{"compound": "Ba(PF6)F", "space_group": "P-1", "method": "r²SCAN", "rms vibrational amplitude of barium along a single axis at T = 298 K [Å]": 0.116, "rms vibrational amplitude of phosphorus along a single axis at T = 298 K [Å]": 0.114, "rms vibrational amplitude of fluorine along a single axis at T = 298 K [Å]": 0.154}
{"compound": "olivine-type CaMnGeO4", "system": "at 600 K", "method": "r2SCAN+U", "50% quantile of the κL-weighted phonon frequency distribution for a 100 nm grain size [cm^-1]": 69, "90% quantile of the κL-weighted phonon frequency distribution for a 100 nm grain size [cm^-1]": 190}